First-principles data

bare Cu(111), reaction [C2H3O2]* + Ru(dmbd)(CO)3 → [C2H3O2]Ru(dmbd)(CO)2* + CO (Ru(dmbd)(CO)3 = tricarbonyl(2,3-dimethylbutadiene)ruthenium) at a full inhibitor layer of acetic acid (bound by AcOH → C2H3O2* + ½ H2; 6.7 per nm²), 1.48 nm² cell | r2SCAN+rVV10 (remark: not checked against measurements; an unconfirmed saddle) | ETS relative to the separated reactants 1.52 eV | activation energy Ea referenced to the adsorbed state 1.96 eV
gaseous GaF3(PMe3), name: trifluoro(trimethylphosphine)gallium | ωB97M-V//ωB97X-D3(BJ) (remark: not checked against measurements) | vertical ionization energy 10.67 eV | IE_ad (cation made up of loosely associated fragments) 9.17 eV | adiabatic EA with the anion optimized to a complex of weakly interacting fragments 0.57 eV | anion VDE (anion is a weakly bound complex of fragments) 3.63 eV
gas-phase dissociative ionization e⁻ + HfF4(SMe2) → HfF4⁺ + Me2S + 2 e⁻ | B2GP-PLYP-D3(BJ)//ωB97X-D3(BJ) (remark: not checked against measurements) | thermodynamic threshold energy at 0 K 15.11 eV
InGaZnO4 (R3m) with W on 11.1% of the In sites (1.4×10²¹ cm⁻³), crystal with Ga and Zn in separate layers, periodic array of neutral dopants, at the undoped r2SCAN lattice, site symmetry m, no spin-orbit coupling | HSE06 on r2SCAN geometries (remark: not checked against measurements; one dopant per cell can't show mixed charge states; dopant states pin the Fermi level, so the carrier count is an estimate) | free-electron count per dopant 0.16
t-Hf0.5Zr0.5O2 (001) slab in vacuum (P42/nmc, 6 cation layers), orientation given in the axes of a 3.6 × 3.6 × 5.2 Å cell, Hf planes alternating with Zr planes, 1 NH3 per surface, in-plane cell area 26 Å² | r2SCAN+rVV10 (remark: not checked against measurements; the film left that phase as it relaxed, and what it became depends on the search) | percentage change from bulk in the separation of cation layers 1 and 2 (labelled from the surface inwards, mean of upper and lower faces) 3.2 % | percentage change from bulk in the separation of cation layers 2 and 3 (labelled from the surface inwards, mean of upper and lower faces) 3.6 % | percentage change from bulk in the separation of cation layers 3 and 4 (labelled from the surface inwards, mean of upper and lower faces) 2.9 %
Si (silicon), Mo in an interstitial position, charge +1, spin 1/2, about C3v symmetry, nucleus: Mo with 10 Si at 2.43 to 2.80 Å, part of the defect and with the most spin | HSE (remark: transition-metal guests' couplings missed their lab check; sensitive to the k-mesh; rough, as it's sensitive to the k-mesh; the orbital term is left out, and may be large) | smallest-magnitude principal value of the ⁹⁵Mo hyperfine tensor 15.8 MHz | ⁹⁵Mo HFC tensor principal component (intermediate in magnitude) 48.6 MHz | largest-magnitude principal value of the ⁹⁵Mo hyperfine tensor 48.6 MHz | ⁹⁵Mo isotropic HFCC due to spin polarization of the core electrons 7.94 MHz
InP (indium phosphide), Pb at the In position, BTE-RTA, T = 300 K, q = +1, n_def = 1e20 cm⁻³, carrier-phonon scattering not included | r2SCAN + T-matrix and Boltzmann transport (remark: this method missed its lab check on dopants that give free carriers; the defect's scattering is probably a little low) | frequency below which phonons carry 50% of the heat 1.2 THz | phonon mean free path at 50% cumulative thermal conductivity 300 nm
amorphous InGaZnO4 (cooled at 270 K/ps), 12 O atoms (those within 4 Å of the defect) at an O vacancy (charge 0; the missing O was bonded to 1 In, 1 Ga and 1 Zn; nearest metals Ga at 1.6 Å, In at 2.4 Å, Zn at 2.5 Å, Zn at 2.8 Å and In at 3.0 Å) | r²SCAN (remark: not checked against measurements; a learned potential made the glass; it may ionize in a larger cell) | site-averaged initial-state O 1s CLBE shift relative to the same sites without the defect 0.05 eV
amorphous Ga-Zn mixed oxide with a molar Ga-to-Zn ratio of 1:1, Ga atom (bonded to 4 O; 3.51 Å from the defect) at an O vacancy holding two H (charge 0; as two H on metals; the missing O was bonded to 2 Ga and 1 Zn; nearest metals Ga at 1.8 Å, Zn at 1.9 Å, Ga at 2.2 Å, Zn at 3.2 Å and Ga at 3.2 Å) | r²SCAN (remark: not checked against measurements; a learned potential made the glass; with the core hole its sign may differ) | initial-state Ga 1s binding energy relative to the average for gallium in the defect-free film -0.21 eV | initial-state contribution to the Ga 1s binding energy shift, referenced to the same atom with no defect present -0.30 eV
elementary step CH3C(C)C(C)CH* + * → CH3CC* + CHCC* on Ru(10-11) | harmonic transition-state theory on rev-vdW-DF2 (remark: this method missed its lab check on barriers) | log10(k1/s⁻¹), forward step, T = 200 °C 5.1 | log10(k1/s⁻¹), forward step, T = 300 °C 6.6 | log10(k1/s⁻¹), forward step, T = 400 °C 7.6 | log10 of the backward rate constant in site⁻¹ s⁻¹ at 300 °C and unit coverages 2.1
the bcc Mo(110) / 4 atomic planes of bcc Nb(110) / bcc Mo(110) junction, listed from the bottom up, strained by up to 3.1%, close-packed rows parallel | r²SCAN (remark: an idealized interface) | vertical distance between the facing atomic planes of Nb and the Mo below it 2.28 Å | shortest Mo–Nb bond length between the bottom Mo and the Nb film 2.78 Å
Si44O66 model of amorphous SiOₓ with x = 1.5, reaction Si-Si + HF → Si-F + H-Si of one molecule with one Si-Si bond, attack on Si bonded to 3 O and 1 Si at one representative 2.32 Å bond, displacing Si bonded to 2 O and 2 Si at 97°, 109° and 130° to the breaking bond | PBE0-D3(BJ) on r2SCAN+rVV10 geometries (remark: barely checked against measurements; the glass is a bond-switching model; other bonds change too; probably about 0.2 eV too low, to judge by coupled cluster on molecules; the highest of 2 saddles; leaves out any barrier to the bond's final parting; a higher saddle may lie on the way) | ETS (vs. free gas + empty glass) 1.53 eV | reaction barrier measured from the molecule's most stable state beside the bond 1.52 eV
gaseous Hf(EtCp)(NMe2)3⁺, doublet, cation of: tris(dimethylamido)(ethylcyclopentadienyl)hafnium | ωB97X-D3(BJ) | ZPE 10.566 eV
Ga-for-Al substitution at the (11-20) 180° domain wall of wurtzite-structure AlN, armchair inversion domain boundary, supercell charge 0, wall cross-section 107 Å² per defect, wall advancing without bending | HSE06 on r2SCAN+rVV10 geometries (remark: not checked against measurements) | ΔE‡ of the domain-wall step through the defect, easier direction 2.024 eV | domain-wall step barrier through the defect, harder direction 2.024 eV | overall migration barrier of the domain wall past the defect in the easier direction 2.130 eV | highest overall energy barrier for domain-wall motion past the defect in the harder direction 2.130 eV | activation energy for motion of an equal area of pristine domain wall 2.017 eV
substitutional Ag at the Co site 3.8 Å below the Si-terminated CoSi2(111) surface | RPBE on rescaled rev-vdW-DF2 geometries (remark: the same calculation in rev-vdW-DF2 missed its lab check on pure metals; the thin clean slab is slightly more stable with its upper planes slid) | formation energy of substitutional Ag on the Co site, referenced to solid Ag and ferromagnetic solid Co 2.85 eV
amorphous indium gallium zinc oxide with an atomic ratio of In:Ga:Zn = 2:1:3, Zn atom (bonded to 5 O; to 4 O without the defect; 2.91 Å from the defect) at interstitial H (charge -1; as a hydroxyl; nearest metals Zn at 2.5 Å, Zn at 2.6 Å, In at 2.7 Å, In at 2.9 Å and Zn at 2.9 Å) | HSE06 on r2SCAN geometries (remark: such values missed their lab check; a learned potential made the glass; it may ionize in a larger cell; metals trap two of the electrons, and in HSE06 such forms are almost never as stable as charge +1) | ⁶⁷Zn C_Q 21.0 MHz
gas-phase dissociative ionization e⁻ + SiEtCl → SiEt + Cl⁺ + 2 e⁻ | CCSD(T)//ωB97X-D3(BJ) (remark: not checked against measurements) | thermodynamic threshold energy at 0 K 17.41 eV
bixbyite indium(III) oxide (Ia-3), P at the O position, q = +1, P relaxed off-site, no electron–phonon scattering, defect density 1e20 cm⁻³ | PBEsol (partly with r2SCAN force constants) + T-matrix and Boltzmann transport (remark: the same calculation in r2SCAN missed its lab check on dopants that give free carriers; the defect's scattering is probably a little low) | average rate of phonon scattering by defects at 0.5 THz 0.18 ns⁻¹ | average rate of phonon scattering by defects at 1 THz 3.4 ns⁻¹ | average rate of phonon scattering by defects at 1.5 THz 25 ns⁻¹ | average rate of phonon scattering by defects at 2 THz 85 ns⁻¹ | average rate of phonon scattering by defects at 3 THz 110 ns⁻¹ | average rate of phonon scattering by defects at 4 THz 93 ns⁻¹
trisilylamine adsorbed on amorphous Al2O3 with 7.2 F per nm², molecularly adsorbed at 0.90 per nm² | r2SCAN+rVV10 (remark: one small patch, and a learned potential made the glass; the surface is metastable, as it has a lower form) | Q_Bader(adsorbate), net 0.07 e | vacuum level shift ΔE_vac due to adsorption -1.00 eV
vacant O site near the boundary between non-crystalline ZrO2 and non-crystalline Al2O3, interface 1, depth 3.0 Å into a-Al2O3, 3 aluminum neighbors | HSE (remark: one site in one model; the glass itself may hold the carrier; not converged with the cell's size; a lower structure may be missing; this method missed its lab check) | (+2/0) charge transition level above the a-ZrO2 VBM 4.34 eV | energy from the +2/0 transition level up to the amorphous ZrO2 CBM 0.73 eV | (+2/0) charge transition level above the a-Al2O3 VBM 4.28 eV | energy from the +2/0 transition level up to the amorphous Al2O3 CBM 1.15 eV
GaN (gallium nitride), Sb at the N position, charge +1, spin 1/2, about C1 symmetry, nucleus: Ga with 4 N at 1.92 to 1.96 Å, 5.01 Å from the atom with the most spin | PBEsol on HSE06 geometries (remark: the isotropic part lacks core polarization) | isotropic hyperfine parameter a(⁶⁹Ga) 19.9 MHz | ⁶⁹Ga anisotropic hyperfine parameter b (A∥ = a + 2b) 4.43 MHz
amorphous indium gallium zinc oxide with an atomic ratio of In:Ga:Zn = 2:1:2, nearest metal to an H on metal at interstitial H (charge -1) | HSE06 on r2SCAN geometries (remark: such values missed their lab check, which had only other elements; a learned potential made the glass; some sites aren't minima in HSE06; some sites include a lasting rearrangement of the glass; most sites probably have a lower form) | ¹¹⁵In NMR quadrupolar coupling magnitude abs(C_Q), averaged over 4 In sites 208 MHz | min abs(C_Q) for ¹¹⁵In over 4 sites where that atom is In 124 MHz | upper end of the range of ¹¹⁵In C_Q magnitudes at 4 indium sites 350 MHz | ¹¹⁵In C_Q magnitude std. dev. (1σ, 4 In sites) 99 MHz
Si–Ge bond cleavage in Si(GeH3)2F-GeH3 (a cluster model of SiGe) by F⁻ in aqueous solution, 3 additional explicit water molecules, 1 M etchant, associative mechanism | LC-ωPBE-D3(BJ)/SMD//B3LYP-D4 (remark: this method missed its lab check) | ΔGRC relative to isolated reactants (T = 25 °C) 36.7 kJ/mol | ΔG of the first intermediate (adduct) vs. separated reactants at 25 °C 18.1 kJ/mol | ΔG_TS2 relative to the free reactants (Si-Ge breaking, T = 25 °C) 67.0 kJ/mol | relative Gibbs energy ΔG of INT2 (bond cleaved, incoming group bound to the central atom, 25 °C, separated reactants as zero) 70.8 kJ/mol | Gibbs free energy of intermediate 3 (bond cleaved, new group on the central atom) relative to the separated reactants at 25 °C 74.0 kJ/mol | free energy of the H-transfer transition state TS4 relative to the isolated reactants at 25 °C 71.8 kJ/mol
AlTiN2 (I4_1/amd), diffusion of interstitial F, host N pushed off its site and replaced by F in the relaxed initial state | r2SCAN+rVV10 on rescaled r2SCAN geometries (remark: not checked against measurements; reaching this path from the most stable site may cost more) | migration barrier for 3D diffusion without ZPE correction 0.91 eV | ZPE-corrected 3D migration barrier (ZPE from r2SCAN) 0.93 eV
N2 adsorbed on the clean RuAl(110) surface, molecularly adsorbed at 1.00 per nm² | vdW-DF2 | shortest bond length between an N atom of the adsorbate and an Ru atom of the surface 2.04 Å
CH3CH2CH2 adsorbate on NiSi2(111), Si-terminated | rev-vdW-DF2 | adsorbate net charge from Bader charge analysis -0.60 e | adsorbate-induced work function change, one adsorbate per 1.15 nm² -0.23 eV | highest harmonic vibrational frequency of the adsorbate 3007 cm-1
amorphous In-Ga-Zn oxide (In:Ga:Zn = 1:3:6), O atom (bonded to 1 In, 1 Ga and 2 Zn; 3.74 Å from the defect) at an O vacancy holding one H (charge +1; as H on metal; the missing O was bonded to 1 In, 2 Ga and 1 Zn; nearest metals Ga at 1.8 Å, Zn at 1.9 Å, In at 2.6 Å, Ga at 2.9 Å and Ga at 3.3 Å) | HSE06 on r2SCAN geometries (remark: such values missed their lab check; a learned potential made the glass; includes a lasting rearrangement of the glass) | ¹⁷O quadrupole coupling C_Q (eQV_zz/h) 3.63 MHz
OSG (SiCOH) with one methyl group per three Si atoms (modeled as Si30C10O55H30), one Kr atom, most stable site in a single supercell, center 2.74 Å from the nearest unperturbed host atom, shortest guest–host distance d(Kr–H) = 3.02 Å | PBE0-D3(BJ) on r2SCAN+rVV10 geometries (remark: not checked against measurements; the glass is a bond-switching model) | ΔE_sol (free gas → dissolved state, negative if exothermic) -0.25 eV
one Cu atom in Mo(111) (substitutional site, top surface layer) | r2SCAN+rVV10 on rescaled rev-vdW-DF2 geometries (remark: the same calculation in rev-vdW-DF2 missed its lab check on pure metals; reference state: run without spin, though it may be magnetic) | solute segregation energy (zero at the corresponding site 5.2 Å deep, negative where this site is more stable) -1.64 eV
amorphous HfO2 film on amorphous InGaZn4O7, O atom (bonded to 2 Ga at 1.87 to 1.94 Å and 2 Zn at 2.09 to 2.21 Å; 5.1 Å into the amorphous InGaZn4O7 from the interface) in a stack | PBEsol ΔSCF on HSE06 geometries (remark: atoms' shifts narrowly missed their lab check; one small model of the interface) | O 1s core-level shift with respect to the mean binding energy in the a-InGaZn4O7 interior 1.05 eV | initial-state O 1s CLS (vs. a-InGaZn4O7 interior average) 0.88 eV | screening contribution to the O 1s binding energy shift relative to the average in the amorphous InGaZn4O7 interior 0.17 eV
amorphous indium gallium zinc oxide with an atomic ratio of In:Ga:Zn = 1:3:2, O atom (bonded to 1 In and 2 Ga; 2.36 Å from the defect) at an O vacancy holding one H (charge +1; as H on metal; the missing O was bonded to 1 In and 3 Ga; nearest metals Ga at 1.6 Å, Ga at 2.3 Å, In at 2.4 Å, Ga at 2.5 Å and Ga at 3.1 Å) | r²SCAN (remark: not checked against measurements; a learned potential made the glass; without the cell's charged background, about 0.2 eV higher per unit of positive charge; with the core hole its sign may differ) | initial-state O 1s binding energy relative to the average for oxygen in the defect-free film 0.62 eV | initial-state contribution to the O 1s binding energy shift, referenced to the same atom with no defect present 0.40 eV
amorphous indium gallium zinc oxide with an atomic ratio of In:Ga:Zn = 3:2:1, O atom (bonded to 1 In and 2 Ga; to 1 In, 2 Ga and 1 Zn without the defect; 3.16 Å from the defect) at interstitial H (charge -1; as a hydroxyl; nearest metals Zn at 2.5 Å, Ga at 2.5 Å, In at 2.7 Å, In at 2.8 Å and Ga at 3.0 Å) | HSE06 on r2SCAN geometries (remark: such values missed their lab check; a learned potential made the glass; metals trap two of the electrons, and in HSE06 such forms are almost never as stable as charge +1) | ¹⁷O quadrupole coupling C_Q (eQV_zz/h) 5.31 MHz